[PBEsol] Sr2AgP (R-3m) (remark: doubtful): harmonic average of the effective mass of holes over crystal directions = 2.310 m0
[r2SCAN] BaKAuF6 (C2) (remark: doubtful): harmonic average of the effective mass of holes over crystal directions = 5.004 m0
[r2SCAN] K2Mg2PSb (P4mm) (remark: doubtful): harmonic average of the effective mass of holes over crystal directions = 0.602 m0
[PBEsol] MgCdZn2Te4 (R3m): harmonic average of the effective mass of holes over crystal directions = 0.232 m0, Voigt–Reuss–Hill shear modulus = 16.96 GPa, Hill-averaged Young's modulus = 45.00 GPa, elastic stiffness c11 = 68.92 GPa, elastic stiffness c12 = 30.70 GPa
[r2SCAN] Na2InSbI6 (R3): harmonic average of the effective mass of holes over crystal directions = 0.310 m0
[r2SCAN] CaBeSbH (P3m1): harmonic average of the effective mass of holes over crystal directions = 0.331 m0
[PBEsol] FrAlO2 (Fd-3m) (remark: doubtful): harmonic average of the effective mass of holes over crystal directions = 1.635 m0
[r2SCAN] MgZnK2F6 (Fm-3m) (remark: doubtful): harmonic average of the effective mass of holes over crystal directions = 4.832 m0
[PBEsol] Y4Se3STe2 (C2): harmonic average of the effective mass of holes over crystal directions = 0.326 m0, Voigt–Reuss–Hill shear modulus = 22.76 GPa, Hill-averaged Young's modulus = 58.06 GPa, maximum phonon frequency at Γ (simulation cell) = 265.0 cm⁻¹, ΔH_mix relative to Y2Se2Te (Immm) and Y2S2Te (Immm) = 3.746 meV atom⁻¹, isotropic Poisson ratio (VRH) = 0.275
[PBEsol] ordered Ba0.5Sr0.5Te (R3m): harmonic average of the effective mass of holes over crystal directions = 0.336 m0, Voigt–Reuss–Hill shear modulus = 17.53 GPa, Hill-averaged Young's modulus = 44.68 GPa, elastic stiffness c11 = 50.41 GPa, elastic stiffness c12 = 22.92 GPa
[N12] SrMnF6 (R-3m): harmonic average of the effective mass of holes over crystal directions = 5.205 m0, maximum atom-resolved spin moment = 2.623 Bohr magnetons
[r2SCAN] GaAl4BN6 (Cm): harmonic average of the effective mass of holes over crystal directions = 0.748 m0
[PBEsol] Ba2La2O5 (C2/m): harmonic average of the effective mass of holes over crystal directions = 1.214 m0, Voigt–Reuss–Hill shear modulus = 33.19 GPa, Hill-averaged Young's modulus = 89.12 GPa, isotropic Poisson ratio (VRH) = 0.343, isotropic aggregate VP = 4.766 km/s
[r²SCAN+D3(BJ)] Ba2CaH6 (Fm-3m): harmonic average of the effective mass of holes over crystal directions = 2.397 m0
[PBEsol] Al2B4N5P (R3): harmonic average of the effective mass of holes over crystal directions = 1.166 m0, Voigt–Reuss–Hill shear modulus = 126.6 GPa, Hill-averaged Young's modulus = 316.2 GPa, elastic stiffness c11 = 500.1 GPa, elastic stiffness c12 = 138.4 GPa
[PBEsol] SrNbSbO6 (P312) (remark: doubtful: two programs disagree under PBEsol): harmonic average of the effective mass of holes over crystal directions = 5.054 m0
[PBEsol] KAgSO4 (I-4) (remark: doubtful: two programs disagree under PBEsol): harmonic average of the effective mass of holes over crystal directions = 7.295 m0
[HSE06+D3(BJ)] ordered P2Se0.25S0.75 (P1): harmonic average of the effective mass of holes over crystal directions = 0.618 m0, maximum phonon frequency at Γ (simulation cell) = 544.0 cm⁻¹, ΔH_mix relative to P2Se (C2/m) and P2S (C2/m) = 0.523 meV atom⁻¹
[LDA] ordered In0.8Ga0.2P (I-4): harmonic average of the effective mass of holes over crystal directions = 0.126 m0, Voigt–Reuss–Hill shear modulus = 37.62 GPa, Hill-averaged Young's modulus = 96.62 GPa, elastic stiffness c11 = 116.4 GPa, elastic stiffness c12 = 49.23 GPa
[PBEsol] SrH2PbO2Br2 (Cm): harmonic average of the effective mass of holes over crystal directions = 1.644 m0, Voigt–Reuss–Hill shear modulus = 12.40 GPa, Hill-averaged Young's modulus = 32.69 GPa, isotropic Poisson ratio (VRH) = 0.318, isotropic aggregate VP = 2.938 km/s, shear sound speed (polycrystalline) = 1.518 km/s
[LDA] ordered GaI0.5Br0.5 (C2/m) (remark: doubtful: the gap is so narrow that the bands may be inverted): harmonic average of the effective mass of holes over crystal directions = 0.091 m0
[HSE06] MgLu2SnO6 (R-3) (remark: doubtful): harmonic average of the effective mass of holes over crystal directions = 1.787 m0
[PBEsol] MgAl2GeN4 (I-42m) (remark: doubtful): harmonic average of the effective mass of holes over crystal directions = 0.704 m0
[r²SCAN-L] MgY2HfO6 (R-3): harmonic average of the effective mass of holes over crystal directions = 1.321 m0
[SCAN+rVV10] LaHI2 (P63/mmc): harmonic average of the effective mass of holes over crystal directions = 3.885 m0
[r²SCAN+D3(BJ)-ATM] AgIn5S4Se4 (P-42m) (remark: doubtful): harmonic average of the effective mass of holes over crystal directions = 0.948 m0
[r2SCAN] Ag2AlBSe4 (I-4): harmonic average of the effective mass of holes over crystal directions = 0.773 m0
[r2SCAN] MgCuP (P6_3mc): harmonic average of the effective mass of holes over crystal directions = 0.281 m0
[r²SCAN+rVV10] Ba2Sr4Se3Te3 (C2/m): harmonic average of the effective mass of holes over crystal directions = 0.453 m0, ΔH_mix relative to Ba2SeTe (R-3m) and Sr2SeTe (R-3m) = 13.53 meV atom⁻¹
[LDA+SOC] Al6PAs4Sb (P3m1) (remark: doubtful: the gap is so narrow that the bands may be inverted): harmonic average of the effective mass of holes over crystal directions = 0.252 m0
[PBEsol] ZnCd3As4O14 (C2): harmonic average of the effective mass of holes over crystal directions = 1.698 m0, Voigt–Reuss–Hill shear modulus = 31.11 GPa, Hill-averaged Young's modulus = 84.65 GPa, maximum phonon frequency at Γ (simulation cell) = 904.8 cm⁻¹, isotropic Poisson ratio (VRH) = 0.361, isotropic aggregate VP = 5.184 km/s
[r2SCAN] MgPO3 (R-3): harmonic average of the effective mass of holes over crystal directions = 2.654 m0